DFT results

Calculations on C replacing Al paired with the Al vacancy in alpha-Al₂O₃ in R3̄c (charge 0, spin 1, about C1 symmetry, nucleus: O with 3 Al at 1.87 to 1.99 Å, with the most spin) with HSE06 (remark: the ground state is unsure) yield an isotropic hyperfine parameter a for ¹⁷O of -26.3 MHz, an anisotropic part b of the ¹⁷O hyperfine interaction (A∥ = a_iso + 2b) of -61.1 MHz, a ¹⁷O quadrupolar coupling constant CQ of -12.7 MHz, an asymmetry of the EFG tensor of 0.22, a local spin population from Voronoi analysis of 0.787 electrons and an atomic s spin population ρs (PAW sphere) of 0.012 electrons.

With r2SCAN on HSE06 geometries, we obtain for interstitial Au in alpha-quartz SiO2 in P3221 (charge +2, spin 1/2, about C2 symmetry, nucleus: O with 2 Si at 1.57 to 1.64 Å, 4.17 Å from the atom with the most spin, mean of 2 alike) (remark: in a test radical the isotropic part was over 25% off the all-electron value) an isotropic hyperfine parameter a for ¹⁷O of -1.15 MHz and an anisotropic part b of the ¹⁷O hyperfine interaction (A∥ = a_iso + 2b) of -1.75 MHz.

With PBEsol on HSE06 geometries, we obtain for Co replacing Hf in monoclinic HfO₂ in P2₁/c (charge -2, spin 3/2, about C1 symmetry, nucleus: O with 2 Hf at 1.97 to 2.06 Å and 1 Co at 2.06 Å, 2.06 Å from the atom with the most spin) an isotropic hyperfine parameter a for ¹⁷O of -14.7 MHz, an anisotropic part b of the ¹⁷O hyperfine interaction (A∥ = a_iso + 2b) of -3.17 MHz, a ¹⁷O quadrupolar coupling constant CQ of 0.74 MHz and a local spin population from Voronoi analysis of 0.066 electrons.